DFT results

HSE06 on r2SCAN+rVV10 geometries run on TiO₂:Sr,Ta (rutile, 1 Sr_Ti + 2 Ta_Ti in 16 f.u.), most stable configuration found, fully relaxed cell, P1 symmetry (remark: not checked against measurements; the rutile cell can't hold a distortion that may lower it) finished: calculated bandgap energy = 3.47 eV
harmonic transition-state theory on optB88-vdW//rev-vdW-DF2 run on the reaction CH2CHCH2O* + O* → CH2CHCHO* + OH* on Ni(111) (remark: the same calculation in rev-vdW-DF2 missed its lab check on barriers) finished: log10(kf/s⁻¹) at 200 °C, per site at unit coverages = 1.3, log10(kf/s⁻¹) at 300 °C, per site at unit coverages = 3.4, log10(kf/s⁻¹) at 400 °C, per site at unit coverages = 4.8, log10 of the reverse rate coefficient in s⁻¹ per surface site at 300 °C, for unit coverages of the reacting species = 0.7